At the TASK level, oxygen interstitial near the heterointerface of an amorphous Al2O3 film on amorphous In3GaZn2O8 (0.3 Å inward from interface 1 in amorphous Al2O3, bonded to 3 Al at q = 0 and to 3 Al + 1 In at q = -2) (remark: one site in one model; the defect moves or rebonds away from this site; the same calculation in HSE06 missed its lab check) shows an Et − Ev (0/-2), a-In3GaZn2O8 of 0.59 eV.

At the r2SCAN meta-GGA level, oxygen interstitial near the heterointerface of an amorphous HfO2 film on amorphous In3GaZn2O8 (in a-HfO2 1.0 Å from interface 1, nearest neighbours 2 Hf + 1 O + 1 Zn when q = +2, 1 Hf + 1 In + 1 Zn when q = -2) (remark: one site in one model; one charge is only metastable; the glass itself may hold the carrier; includes a wider rearrangement of the stack; the defect moves or rebonds away from this site; not converged with the cell's size; the same calculation in HSE06 missed its lab check) shows an Et − Ev (+2/+1), a-In3GaZn2O8 of -0.67 eV.